Computed values

Task: estimate the r2SCAN meta-GGA result for monoclinic K$_{2}$Cd$_{3}$GeAs$_{4}$ in Cm.
Answer: magnetic moment per atom 0.0 Bohr magnetons per atom

Q: What does r2SCAN+rVV10 give for orthorhombic CaPdIn in Pnma?
A: The magnetic moment per atom is 0.0 Bohr magnetons per atom.

Task: estimate the r2SCAN meta-GGA result for Mg2AlCr3S8 in R-3m.
Answer: magnetic moment per atom 0.0 Bohr magnetons per atom

Task: estimate the r2SCAN meta-GGA result for orthorhombic Ba$_{2}$CuSn$_{3}$ in Fmmm.
Answer: magnetic moment per atom 0.0 Bohr magnetons per atom

Q: What does r2SCAN meta-GGA give for monoclinic Sc$_{3}$CuGa$_{3}$ in C2/m?
A: The magnetic moment per atom is 0.0 Bohr magnetons per atom.

Q: What does r2SCAN meta-GGA give for Sr3Al2O6 in R-3m?
A: The magnetic moment per atom is 0.0 Bohr magnetons per atom.

Q: What does r2SCAN meta-GGA give for Ba3Ti2O7 in Fmm2?
A: The magnetic moment per atom is 0.0 Bohr magnetons per atom.

Q: What does r2SCAN+rVV10 give for HfCoBi in Pmma?
A: The magnetic moment per atom is 0.0 Bohr magnetons per atom.